First-principles data

At the r2SCAN level, the (11-26) surface plane of Co3MoN4 in No. 160 (remark: perhaps lowered by a distortion) shows a surface energy of 1.88 J m⁻².

At the r²SCAN+U level, Sc2GaTiO5 in No. 8 shows a volume per atom of 13.3 Å^3/atom.

At the r2SCAN level, Ca2Sn in No. 129 shows an E_f of -0.67 eV/atom.

According to r2SCAN, LiZr2S3 in No. 182 has a volume per atom of 17.3 Å^3/atom.